[rVV10] NaTaOCl4 in C2, no. 5: effective mass of electrons = 1.08 m0
[DFT (LDA)] PbO2 in Pnnm, no. 58: lowest optical phonon frequency at Γ (imaginary shown as negative) = 16.72 1/cm
[r²SCAN+SOC] Ga5N4As in Imm2, no. 44 (remark: doubtful: it includes the strain energy of another functional's geometry): formation enthalpy = -0.4 eV per atom
[PET-OMat-S (machine-learned potential)] TaNi2Ga in P4/mmm: B0 = 180 GPa
[mBJ] Pb2SnSSe2 in P-3m1, no. 164: calculated smallest valence-to-conduction band gap at the same k-point = 0.589 eV
[DFT-r2SCAN] Nb3C in Cmcm, no. 63: λe-ph = 0.485, electronic MFP λe (T = 300 K) = 5.549 nm
[MACE-MPA-0 (machine-learned potential)] Ca3Ga2O6 in I4/mmm, no. 139, under 3 GPa: V/N = 12 Å³ per atom
[DFT-r2SCAN] Be2SbN3 in Cmc2_1, no. 36: direction-averaged hole mass mh (harmonic mean) = 0.615 m0, polycrystalline shear modulus in the Voigt-Reuss-Hill approximation = 123.3 GPa, Hill-averaged Young's modulus = 299.2 GPa, Hill-averaged Poisson ratio = 0.213, aggregate compressional wave velocity VP = 8.079 km/s
[DFT-r2SCAN] Na2CuAsS4 in I-42m, no. 121 (remark: without LO-TO splitting): maximum zone-center phonon frequency (no LO-TO splitting) = 379 1/cm
[DD-r²SCANH] CsCdBiCl6 in P312, no. 149, at the lattice parameters of TlCdBiCl6: calculated energy band gap = 6.3 eV
[SCAN+rVV10] TiTaCr4 in F-43m, no. 216: V/N = 13 Å³ per atom
[OFR2] Ba3OSe2 in P-3m1, no. 164, at the lattice parameters of Ba3OS2: calculated smallest valence-to-conduction band gap at the same k-point = 1.968 eV